Computed values

Compound; Space group; System; Theory; Remark; Result
(2×1) Si(100) with one chlorine atom chemisorbed on each atom of the surface dimers; -; "etch step (*Ge)(*Si)(*SiCl)SiCl + Cl2(g) → (*Si)(*SiCl)SiCl2 + *GeCl (Cl2 breaking the Si-Ge back bond; Ge in place of one of the site's Si neighbours), simulation cell of 1.18 nm²"; r2SCAN+rVV10; -; "ZPE correction to E_ads (before reaction) 0.01 eV; zero-point energy correction to the reaction energy relative to the separated reactants 0.03 eV"
hydroxylated monoclinic HfO2 (001) with a bridging OH density of 7.6 nm⁻²; -; "reaction O-H* + (O)2Zr(NMe2)2* → (O)3Zr(NMe2)* + HNMe2 (later ligand exchange; following O-H* + Zr(NMe2)4 → O-Zr(NMe2)3* + HNMe2 and then O-H* + O-Zr(NMe2)3* → (O)2Zr(NMe2)2* + HNMe2; the grafted Zr is bonded to three O of the surface), in-plane supercell area of 1.06 nm²"; HSE06-D3(BJ)//r2SCAN+rVV10; -; "calculated band gap of the thin slab before the reaction step (surface states included) 4.51 eV; position of the slab's highest filled level on the vacuum scale prior to the reaction step -5.70 eV; slab ε_LUMO referenced to the vacuum level (before reaction) -1.18 eV; calculated band gap of the thin slab at the transition state (surface states included) 3.73 eV"
near-interface Ga dangling bond backed by three N, SiO2 on the polar faces of Al0.25Ga0.75N; -; 0.6 Å into the Al0.25Ga0.75N from interface 1, the metal face, (0001), of Al0.25Ga0.75N against SiO2, total charge 0, reaction: among the atoms of Ga• + H2O, a step that breaks Ga-O and O-H and forms Al-O, Ga-H, Ga-O and Ga-O; HISS; "one path at one site in one model; a more direct path may be much lower; an end point may not be fully relaxed; may include a change elsewhere in the stack; more than one step, with one saddle converged; no saddle lies above both ends; not checked against measurements"; ETS relative to neutral DB + H2O(g) 0.41 eV
PtF6* + B* → PtF5* + BF* step on the (111) surface of Pt; -; -; rev-vdW-DF2; this method missed its lab check; transition-state energy relative to the separately adsorbed reactants 0.40 eV
a-InGaZnO4 terminated by OH at an areal density of 6.9 nm⁻²; -; band of the O-H stretch of weakly hydrogen-bonded OH bonded to Ga (one mode per cell) at the reacting site before the step O-H* + AlMe3 → O-AlMe2* + CH4, in-plane cell area of 1.2 nm²; rev-vdW-DF2; "not checked against measurements; one small patch, and a learned potential made the glass"; IIR per cell (E ⊥ surface) 5.8 km/mol
gas-phase protolysis RuCp2 + CH3SH → Ru(CH3S)Cp + CpH; -; -; ωB97X-D3(BJ); -; "S(products) − S(reactants) at 298 K and 1 bar 36.5 J/(mol K); zero-point vibrational energy contribution to the heat of reaction 0.9 kJ mol⁻¹"
reaction MoCp(CO)2(NO)* + O* → Mo(cyclo[CCHCHCHCH])(CO)2(NO)* + OH* on Mo(321) precovered with 10.8 O per nm²; -; in-plane cell area 1.67 nm²; harmonic transition-state theory on rev-vdW-DF2; "this method missed its lab check on clean surfaces' barriers; may be too fast, as any rise to the separated fragments isn't counted"; "log₁₀(k1/s⁻¹), forward step, per site with θ = 1 for each adsorbed reactant, T = 200 °C -14.7; log₁₀(k1/s⁻¹), forward step, per site with θ = 1 for each adsorbed reactant, T = 300 °C -9.8; log₁₀(k1/s⁻¹), forward step, per site with θ = 1 for each adsorbed reactant, T = 400 °C -6.4"
InAl3As4; P-43m; La on Al's site, an ordered alloy; r2SCAN; -; "nearest-neighbour La–As distance, charge state +1 2.83 Å; displacement of La from the lattice site in charge state +1 0.62 Å; nearest-neighbour La–As distance, charge state 0 2.86 Å; displacement of La from the lattice site in charge state 0 0.09 Å"
Al2 Sc1; Fd-3m, no. 227; isolated [110] nanowire with a diameter of 0.95 nm, made, 21-atom Al14Sc7 repeat unit, axial transport at 300 K; RPBE on rescaled r2SCAN geometries; not checked against measurements; "ballistic conductance at E − EF = -0.2 eV 3.10 G₀; ballistic conductance at E − EF = -0.1 eV 3.34 G₀; ballistic conductance at E − EF = +0.1 eV 3.10 G₀; ballistic conductance at E − EF = +0.2 eV 2.77 G₀"
clean, distorted cubic TaN(100) surface; -; C atom (bonded to 3 F and C) of intact adsorbed CF3COOH, areal coverage of 0.65 per square nanometer; PBEsol ΔSCF on r2SCAN+rVV10 geometries; "its lab check passed, but had no case like this; the thin slab distorts; the surface is metastable, as it has a lower form; the slab is probably too thin, so it may be 0.4 eV off"; C 1s binding energy (referenced to the Fermi level, calibrated to one measured line) 291.68 eV
aqueous [Ca(C2H3O2)(OH)(H2O)4]; -; "distorted capped octahedral, singlet, ligand bound by 2 carboxyl O; ligand, in any protonation state: acetate"; B3LYP-D4/C-PCM with no outer waters; -; "distance from the most positive H to its bonded O atom 0.970 Å; ZPVE 409.1 kJ mol⁻¹; number of atoms coordinated to Ca 7"
ceria (CeO2); Fm-3m, no. 225; V_O defect, total magnetic moment 0 μB for q = +2 and 1 μB for q = +1; HISS; this method missed its lab check; "(2+/+) charge transition level above the VBM 3.01 eV; (2+/+) charge transition level below the CBM 1.27 eV"
gaseous (SiMe2OMe)2O; -; name: 1,3-dimethoxytetramethyldisiloxane; binary-encounter-Bethe (BEB) theory on G0W0 levels//ωB97X-D3(BJ); this method missed its lab check; peak total electron-impact ionisation cross-section 29.8 Å²
W(110), with half a layer of O in threefold hollows (2×1); -; "Si atom (in C3H9Si; bonded to 3 C, and to O of the surface) of the adsorbed product of the step SiMe3(NMe2) → SiMe3* + NMe2*, coverage 0.88 per nm²"; RPBE ΔSCF on r2SCAN+rVV10 geometries; "its lab check passed, but had no case like this; the product may have lower forms"; Si 2p3/2 binding energy (referenced to the Fermi level, calibrated to one measured line) 101.19 eV
beta-Ga2O3; -; C_O-V_O complex, O sites: CN = 3 to Ga, d_avg = 1.91 Å, and CN = 4 to Ga, d_avg = 2.01 Å, M = 0 μB (q = 0), 1 μB (q = -1); HISS; "one charge is never the lowest (negative U); from an extrapolated curve; such values missed their lab check"; relaxation energy in charge state -1, from the equilibrium geometry of charge state 0 2.70 eV
β-Si3N4(0001) with 6.0 NH2 and 6.0 NH per nm²; -; "band of the twist of NH2 bonded to Hf and Si (mixed with the wag of NH2 bonded to Hf and Si; the higher in wavenumber of 2 such; one mode per cell) at the reacting site after the step N-HfCl(NH2)2* + NH3 → N-Hf(NH2)3* + HCl (earlier: HfCl4 binds at N-H and loses Cl as HCl, then NH3 replaces the grafted group's Cl with NH2, releasing HCl (twice)), 1.5 nm² cell"; rev-vdW-DF2; "such values missed their lab check in r2SCAN+rVV10; the product may have lower forms"; harmonic normal-mode frequency 1011 cm⁻¹